Computed values

r2SCAN+D3(BJ) predicts that a free-standing 2D crystal of vanadium tin sulfide (VSnS₄) (Pmn2₁) (2L) (remark: doubtful: the cells may differ in a second way, such as a distortion that only some of them made, so their differences needn't come from the stated change) has a density of electronic states g(E) within roughly 0.2 eV on either side of the Fermi level of 0.161 states/eV per atom.
r2SCAN predicts that the (110) facet of Rh-Sn compound RhSn₄ (Ccce) (11.1 Å thick film) has a density of electronic states g(E) within roughly 0.2 eV on either side of the Fermi level of 0.374 states/eV per atom.
LDA predicts that the (001) facet of cobalt selenide (Co₅Se₈) (F4̄3m) (9.7 Å thick film) has a density of electronic states g(E) within roughly 0.2 eV on either side of the Fermi level of 0.716 states/eV per atom.
r2SCAN predicts that the Sc-Ag-Zn compound Sc₄AgZn (P4/mmm) has a density of electronic states g(E) within roughly 0.2 eV on either side of the Fermi level of 1.471 states/eV per atom.
optPBE-vdW gives the Ni-Ag-Cu-Al compound NiAgCu₂Al₆ (Cm) a density of electronic states g(E) within roughly 0.2 eV on either side of the Fermi level of 0.265 states/eV per atom.
HSE06 predicts that the (112̄0) facet of Ag-Cu-Al compound Ag₄Cu₃Al (R3m) (5.6 Å thick film) (remark: doubtful: the k-mesh, or the interpolation on it, may be too coarse) has a density of electronic states g(E) within roughly 0.2 eV on either side of the Fermi level of 0.236 states/eV per atom.
r2SCAN predicts that the (010) facet of Ba-Co-Ga compound BaCo₂Ga₅ (Immm) (10.3 Å thick film) (remark: doubtful) has a density of electronic states g(E) within roughly 0.2 eV on either side of the Fermi level of 0.410 states/eV per atom.
PBEsol gives the (11-20) surface of Ti3TaC2N2 (R-3m) (4.6 Å film) a density of electronic states g(E) within roughly 0.2 eV on either side of the Fermi level of 0.475 states/eV per atom.
r2SCAN predicts that the (001) facet of Nb-Mo compound NbMo (Fd3̄m) (12.8 Å thick film) has a density of electronic states g(E) within roughly 0.2 eV on either side of the Fermi level of 0.967 states/eV per atom.
PBEsol gives the (001) facet of Ti-Nb compound Ti₅Nb₂ (C2/c) (10.7 Å thick film) (remark: doubtful: the cells may differ in a second way, such as a distortion that only some of them made, so their differences needn't come from the stated change) a density of electronic states g(E) within roughly 0.2 eV on either side of the Fermi level of 1.518 states/eV per atom.
WC gives the (010) facet of Ni-Al compound Ni₇Al₃ (C2/m) (7.3 Å thick film) a density of electronic states g(E) within roughly 0.2 eV on either side of the Fermi level of 0.833 states/eV per atom.
rMS-RPBEl predicts that the (010) facet of Ti-Nb-Ru-Al compound TiNbRu₃Al (Amm2) (6.4 Å thick film) has a density of electronic states g(E) within roughly 0.2 eV on either side of the Fermi level of 0.640 states/eV per atom.
PBEsol gives the (010) surface of MnBSi (P21/m) (7.1 Å film) a density of electronic states g(E) within roughly 0.2 eV on either side of the Fermi level of 0.514 states/eV per atom, a near-E_F spin polarization of -0.50 % and a maximum local spin moment of 1.531 Bohr magnetons.
r2SCAN+SOC predicts that the (112̄0) facet of barium palladium aluminum antimonide (Ba₂Pd₆AlSb) (R3̄m) (6.8 Å thick film) (remark: doubtful: the cells may differ in a second way, such as a distortion that only some of them made, so their differences needn't come from the stated change) has a density of electronic states g(E) within roughly 0.2 eV on either side of the Fermi level of 0.392 states/eV per atom.
PBEsol gives the (101) facet of Nb-Pd-Al compound NbPd₂Al₃ (P4/mmm) (5.6 Å thick film) (remark: doubtful) a density of electronic states g(E) within roughly 0.2 eV on either side of the Fermi level of 0.563 states/eV per atom.
r2SCAN predicts that HfGeTe (P4/nmm) has a density of electronic states g(E) within roughly 0.2 eV on either side of the Fermi level of 0.176 states/eV per atom.